Calculated properties

compound & symmetry & system & functional & remark & result \\
\hline
Rb$_2$PdBr$_4$Cl$_2$ & I4/mmm & - & sX-LDA & - & CBM effective mass 0.55 m0 \\
Ba$_3$Ti$_2$PbO$_9$ & Amm2 & neutral Pb on the Ba site (PbBa) (site 1 of 2), 30-atom cell & DFT-HSE06 & - & theoretical maximum bandgap in the neighbourhood of the Fermi energy 1.948 eV; theoretical highest occupied to lowest unoccupied eigenvalue gap 1.948 eV \\
Sr$_5$Se$_4$Te & I4/m & As-for-Se substitution (AsSe), 1 in 16 & DFT-r2SCAN & - & total spin moment m$_s$ of the cell 1 μB; maximum local spin moment 0.600 μB \\
V$_4$Cr$_5$ & I4/mmm & (110) slab, 6.1 Å film & DFT-PBEsol & - & average DOS within approximately ±0.2 eV of the Fermi level 1.263 states/eV per atom \\
Nb$_4$CoAs & P4/mcc & (101) slab, 3.9 Å film & vdW-DF-C09 & doubtful: it includes the strain energy of another functional's geometry & surface energy per unit area 2.4 J/m² \\
HfSeTe & P3m1 & Bi substituting for Se (site 1 of 4), 1 in 16 & rev-vdW-DF2 & - & average DOS within approximately ±0.4 eV of the Fermi level 0.235 states/eV per atom \\
Ti3Ge & Cmcm & (001) surface, 9.1 Å film & WC & - & work function 4.2 eV \\
Hf$_2$O & Pnnm & (010) slab, 8.5 Å film & SevenNet-l3i5 (machine-learned potential) & - & surface energy per unit area 1.2 J/m² \\
Zr$_3$AlS & Cmcm & neutral native S interstitial (S$_{i}$), 30-atom cell & DFT-r2SCAN & - & average DOS within approximately ±0.4 eV of the Fermi level 0.535 states/eV per atom \\
MnCr$_2$WO$_8$ & Cmmm & (010) slab, 9.6 Å film & WC & not the ground state; doubtful: it includes the strain energy of another functional's geometry & surface energy per unit area 0.6 J/m² \\
MnPt3O8 & R-3m & - & HSEsol & not the ground state & maximum local spin moment 3.110 μB \\
Mg$_6$LaCu$_2$ & P4/mmm & - & r2SCAN+D3(BJ)-ATM & - & average DOS within approximately ±0.4 eV of the Fermi level 0.518 states/eV per atom \\
InGa$_2$P$_2$As & P3m1 & neutral vacant Ga site (VGa) (site 3 of 4), 36-atom cell & DFT-HSE06 & - & theoretical maximum bandgap in the neighbourhood of the Fermi energy 0.510 eV; theoretical highest occupied to lowest unoccupied eigenvalue gap 0.000 eV \\
In$_6$GaAs$_5$Sb$_2$ & Cm & Al-for-In substitution (AlIn) (site 1 of 6), 1 in 18 & DFT-r2SCAN & - & lattice parameter a 7.543 Å; b lattice parameter 4.355 Å; length of lattice vector c 25.08 Å; average nearest-neighbor distance at the 4-coordinate dopant site 2.584 Å; relative change in volume per atom -0.983 % \\
Zr2NbSe6 & - & As substituting for Se (next to 1 Nb and 2 Zr) in a sheet, 1 in 18 & HSEsol & - & work function 5.2 eV \\
Co21Ga2B6 & Fm-3m & - & DFT-HSE06 & doubtful: it includes the strain energy of another functional's geometry & ΔE$_f$ -0.1 eV/atom \\
Ta$_2$VRu$_5$ & Pbam & - & DFT-r2SCAN & - & ΔE$_f$ -0.4 eV/atom \\
MgCd$_2$O$_3$ & Cc & (010) slab, 15.6 Å film & DFT-HSE06 & - & theoretical energy gap 2.2 eV \\
IrRhIn2 & P4/mmm & neutral Rh-on-In antisite, 32-atom cell, from the pure elements & PET-MAD-S 1.6 (machine-learned potential) & - & formation enthalpy 1.6 eV \\
Zn$_5$SeTe$_4$ & I$\bar{4}$m2 & (100) slab, 4.2 Å film & DFT-PBEsol & - & valence band maximum below the vacuum level 5.3 eV \\
YPt$_3$P & I4mm & (100) slab, 4.0 Å film & DFT-PBEsol & - & average DOS within approximately ±0.2 eV of the Fermi level 0.469 states/eV per atom \\
Sc$_5$IrZn$_4$ & P4/mmm & Mn-for-Sc substitution (MnSc) (site 1 of 3), 1 in 20 & DFT-PBEsol & - & substitution energy 1.2 eV \\
Sr4Ca4Si3Ge & I4mm & - & DFT (LDA) & doubtful: it includes the strain energy of another functional's geometry & energy of mixing ΔE$_{mix}$ (reference states: SrCaGe and SrCaSi, both in space group P4/nmm) 0.063 meV per atom \\
Co$_5$PdNi$_6$ & Cmmm & (010) slab, 10.4 Å film & DFT-PBEsol & - & surface energy per unit area 2.9 J/m² \\